Simulation summary

* In7PAs6 (No. 146), Zn(In) center (site 1 of 3), 1 in every 14 substituted: r²SCAN calculated widest gap near the Fermi level 0.304 eV, calculated gap between filled and empty levels 0.000 eV
* Li2SiGeTa2O10 (No. 5): GGA-PBEsol energy of mixing from LiGeTaO5 and LiSiTaO5 in the C2/c structure 2.732 meV/atom
* beta-Sn3N4 (No. 176), (0001) face, film thickness 5.2 Å: GGA-PBEsol electron affinity 5.61 eV
* CeLaTe6 (Amm2): PBE+D3(BJ) volume 30.5 Å³/atom
* NbS2 (No. 164): PBE+D3(BJ) formation energy -1.14 eV/atom; vs lab value: NbS2 (phase not stated): formation enthalpy -356 kJ/mol, or -1.23 eV/atom (298.15 K)
* rhombohedral Sb2Se3 (No. 166), 2D slab, 3L: PBE+D3(BJ) calculated smallest direct gap 0.187 eV; vs lab value: bulk Sb2Se3 (phase not stated): smallest direct gap 1.17 eV (polycrystal, stoichiometric)
* Co3PdSi4 (No. 146), Al(Co) center, 1 in every 12 substituted: GGA-PBE (remark: doubtful: it includes the strain energy of another functional's geometry) substitution energy 2.06 eV
* Cs2ClI (No. 166), neutral I(Cl) center, 28-atom supercell, referenced to the pure elements: DFT-LDA formation energy 0.74 eV